DFT results

SG4 run on BaPdIn (P-6m2, No. 187) finished: basal-plane ρλ = 14.82 10⁻¹⁶ Ω m², ρλ product along [001] = 18.66 10⁻¹⁶ Ω m²
r2SCAN run on Nb2PtNi (I4/mmm) finished: basal-plane ρλ = 7.503 10⁻¹⁶ Ω m², ρλ product along [001] = 7.998 10⁻¹⁶ Ω m²
PBEsol run on CaHfSb (P4/nmm) finished: basal-plane ρλ = 20.47 10⁻¹⁶ Ω m², ρλ product along [001] = 316.5 10⁻¹⁶ Ω m², Voigt-Reuss-Hill Poisson ratio ν_VRH = 0.263, polycrystalline P-wave velocity = 3.982 km/s, polycrystalline transverse sound velocity = 2.259 km/s, θ_D from elastic constants = 254.4 K
PBEsol run on HfNbBN (R3m, No. 160), in the HfNbCN lattice finished: basal-plane ρλ = 10.57 10⁻¹⁶ Ω m², ρλ product along [001] = 9.593 10⁻¹⁶ Ω m²
r2SCAN run on hcp Ti, +1% [0001] uniaxial strain finished: basal-plane ρλ = 13.40 10⁻¹⁶ Ω m², ρλ product along [001] = 10.45 10⁻¹⁶ Ω m², total energy per atom referenced to zero strain = 0.955 meV/atom, σ_uniaxial (tensile > 0) = 1.619 GPa
PBEsol run on VP (P63/mmc), started as wurtzite finished: basal-plane ρλ = 24.53 10⁻¹⁶ Ω m², ρλ product along [001] = 9.752 10⁻¹⁶ Ω m², relative energy E_rel vs. the NiAs-type polymorph = 455.9 meV/atom
PBEsol run on YTe (P4/nmm, No. 129) finished: basal-plane ρλ = 15.02 10⁻¹⁶ Ω m², ρλ product along [001] = 29.96 10⁻¹⁶ Ω m²
PBEsol run on AlRh (I41/amd) finished: basal-plane ρλ = 7.671 10⁻¹⁶ Ω m², ρλ product along [001] = 7.833 10⁻¹⁶ Ω m²
PBEsol run on CuAg (P-3m1, No. 164) finished: basal-plane ρλ = 7.711 10⁻¹⁶ Ω m², ρλ product along [001] = 8.160 10⁻¹⁶ Ω m², Voigt-Reuss-Hill Poisson ratio ν_VRH = 0.363, polycrystalline P-wave velocity = 4.339 km/s, polycrystalline transverse sound velocity = 2.012 km/s, θ_D from elastic constants = 278.4 K
r2SCAN run on ZnYSn2 (P4/mmm) finished: basal-plane ρλ = 9.687 10⁻¹⁶ Ω m², ρλ product along [001] = 11.72 10⁻¹⁶ Ω m²
LDA run on Zn3Al (I4/mmm) finished: basal-plane ρλ = 5.868 10⁻¹⁶ Ω m², ρλ product along [001] = 5.980 10⁻¹⁶ Ω m²
r2SCAN run on Sr₂MgZn (P4mm, No. 99) finished: basal-plane ρλ = 19.67 10⁻¹⁶ Ω m², ρλ product along [001] = 18.55 10⁻¹⁶ Ω m²
r2SCAN run on Mo2RuNi (P4/mmm) finished: basal-plane ρλ = 7.552 10⁻¹⁶ Ω m², ρλ product along [001] = 7.272 10⁻¹⁶ Ω m²
PBEsol run on BaCo₂Si₂ (I4/mmm, No. 139) finished: basal-plane ρλ = 28.68 10⁻¹⁶ Ω m², ρλ product along [001] = 17.78 10⁻¹⁶ Ω m², Voigt-Reuss-Hill Poisson ratio ν_VRH = 0.230, polycrystalline P-wave velocity = 5.036 km/s, polycrystalline transverse sound velocity = 2.984 km/s, θ_D from elastic constants = 375.9 K
PBEsol run on SrCaPd₂Si₂ (P4mm, No. 99) finished: basal-plane ρλ = 10.17 10⁻¹⁶ Ω m², ρλ product along [001] = 38.80 10⁻¹⁶ Ω m², Voigt-Reuss-Hill Poisson ratio ν_VRH = 0.268, polycrystalline P-wave velocity = 4.435 km/s, polycrystalline transverse sound velocity = 2.496 km/s, θ_D from elastic constants = 299.1 K
r2SCAN run on Y₂NO (R-3m, No. 166) finished: basal-plane ρλ = 12.20 10⁻¹⁶ Ω m², ρλ product along [001] = 14.25 10⁻¹⁶ Ω m²
r2SCAN run on HfNi₂Cu (P4/mmm, No. 123) finished: basal-plane ρλ = 11.45 10⁻¹⁶ Ω m², ρλ product along [001] = 34.59 10⁻¹⁶ Ω m²
r2SCAN run on ScTiCuGa (P4mm) finished: basal-plane ρλ = 13.05 10⁻¹⁶ Ω m², ρλ product along [001] = 26.70 10⁻¹⁶ Ω m²
r2SCAN run on HfGeS₂ (R-3m, No. 166), in the HfSnS₂ lattice finished: basal-plane ρλ = 12.21 10⁻¹⁶ Ω m², ρλ product along [001] = 25.50 10⁻¹⁶ Ω m²
r2SCAN run on CaLuTeSe (R3m, No. 160) finished: basal-plane ρλ = 17.48 10⁻¹⁶ Ω m², ρλ product along [001] = 30.89 10⁻¹⁶ Ω m²
PBEsol run on LaRuCuB₂ (I-4m2, No. 119) finished: basal-plane ρλ = 17.03 10⁻¹⁶ Ω m², ρλ product along [001] = 9.212 10⁻¹⁶ Ω m², Voigt-Reuss-Hill Poisson ratio ν_VRH = 0.260, polycrystalline P-wave velocity = 5.549 km/s, polycrystalline transverse sound velocity = 3.161 km/s, θ_D from elastic constants = 432.1 K
PBEsol run on MgYLa2O (P4/mmm) finished: basal-plane ρλ = 11.69 10⁻¹⁶ Ω m², ρλ product along [001] = 13.77 10⁻¹⁶ Ω m², Voigt-Reuss-Hill Poisson ratio ν_VRH = 0.264, polycrystalline P-wave velocity = 4.493 km/s, polycrystalline transverse sound velocity = 2.545 km/s, θ_D from elastic constants = 290.3 K
r2SCAN run on IrCu (P4/nmm, No. 129), in the AgCu lattice finished: basal-plane ρλ = 10.67 10⁻¹⁶ Ω m², ρλ product along [001] = 14.08 10⁻¹⁶ Ω m²
r2SCAN run on AuCuZnAl (P4mm) finished: basal-plane ρλ = 10.35 10⁻¹⁶ Ω m², ρλ product along [001] = 12.21 10⁻¹⁶ Ω m²